| Crystal | Space group | System | Theory | Result | experiment |
|---|---|---|---|---|---|
| BN | P-6m2, No. 187 | - | rev-vdW-DF2 | bulk elastic modulus 138 GPa | BN (c-BN, F-43m): bulk modulus 398.6 GPa |
| HfNi₂ | Fd-3m, No. 227 | in the YNi₂ lattice | GGA-PBEsol | max. atomic spin moment ms 0.000 μB; isotropic Poisson ratio (VRH) 0.288; vL (polycrystal) 4.242 km/s; polycrystalline shear wave velocity 2.313 km/s; elastic-constant Debye temperature TD 313.5 K | - |